Simulation summary

[G0W0@r2SCAN + r2SCAN relaxation energies] rutile MgF2, interstitial Si atom (Si_i) (remark: a lower state may be missing; a charge may not be stable; an unsure finite-size correction; the host's gap may be too narrow; not converged with the cell's size; not checked against measurements): trap level E_t − E_v (2-/3-) = 11.56 eV